First-principles data

We ran DFT-PBEsol on aluminum-site silicon (site 1 of 3) in rhombohedral Ti2Al5 (R-3m) (with 20% silicon) and found that its unit-cell parameter a is 2.869 angstrom, its c-axis length is 47.06 angstrom, its mean dopant-site bond length (CN = 12) is 2.779 angstrom and its ΔV_atom/V_atom is -2.674 %.
When In4AlP4Sb (I-4) is calculated with DFT-PBEsol, the calculated direct band gap is 0.797 eV.
We ran DFT (LDA) on an ultrathin sheet of In3GaSe3S and found that its E_f is -0.5 eV/atom.
When an ultrathin sheet of rhombohedral BiSbTe3 (R3m) (layer count 2) is calculated with DFT (LDA), the E_vac − E_VBM is 5.1 eV.
When trigonal Sn2GeSeTe2 (P3m1) is calculated with PET-MAD-S 1.6 (machine-learned potential), the stiffness matrix element C44 is 25.59 GPa and the Poisson's ratio (Hill) is 0.232.
When sulfur-site bromine (site 4 of 5) in trigonal Zn6S5Se (P3m1) (1/15 substitution) is calculated with RPBE (remark: doubtful: it includes the strain energy of another functional's geometry), the substitutional energy is 1.7 eV.
We ran AM05 on the (110) surface of chalcopyrite AgGaS2 (I-42d) (4.0 Å film) and found that its E_vac − E_VBM is 6.1 eV.
We ran DFT-PBE on a (10-10)-oriented slab of GaAs (around 10 angstroms thick, outermost arsenic swapped out for antimony) and found that its calculated direct band gap is 0.471 eV.